First-principles data

formula; case; method; remark; on-site force constant of As (in any direction) [eV/Å²]
cubic zinc telluride; As incorporated on the Zn sublattice (As_Zn), in the q = +1 charge state; HSE06 hybrid DFT; from a small supercell, whose images affect the defect strongly; 6.8